r2SCAN meta-GGA gives interstitial carbon close to the interface of SiO2 with the (11-20) face of 4H-SiC (1.3 Å into the amorphous SiO2 from interface 2, bonded to 1 C + 1 H + 1 O + 1 Si at charge +2, bonded to 1 O + 2 Si at charge -2) (remark: one site in one model; a metastable level in HSE06; the defect moves or rebonds away from this site; the same calculation in HSE06 missed its lab check) a thermodynamic charge-state transition energy (+2/+1) measured from the valence band top of 4H-SiC of 0.74 eV.